Formula, Space group, System, Functional, Cell volume per atom [Å³/atom]
cubic MgMnO3, Pm-3m, -, r²SCAN, 10.0
rhombohedral Cu3TaSe3S, R3m, +1.5% (11-20) biaxial strain, GGA-PBEsol, 21.9